First-principles data

| Formula | Space group | Case | Functional | Result |
|---|---|---|---|---|
| orthorhombic hafnium platinum silicide HfPtSi₂ | Pmn2₁ | neutral vacancy on the Pt sublattice (V_{Pt}), 32-atom cell | PBEsol | DOS within ~0.4 eV of EF 0.360 states/eV per atom |
| tungsten telluride WTe₂ | - | Se dopant on a Te site (Se_{Te}) in a sheet, 4.17% Se | TPSS | E_vac − E_VBM 4.81 eV |